Simulation summary

When Hf2SiS6 in P-31m, trigonal is calculated with HSE06, the calculated Eg^dir is 1.65 eV.
When NaVMoCl6 in R3, rhombohedral is calculated with r2SCAN+U, the calculated Eg^dir is 2.39 eV.